crystal	symmetry	system	theory	shortest Zr–F bond length, q = -2 [Å]	displacement of Zr from the lattice site in charge state -2 [Å]
rutile magnesium fluoride	No. 136	Zr substitutional on Mg (ZrMg)	DD-RSH-CAM	2.22	0.41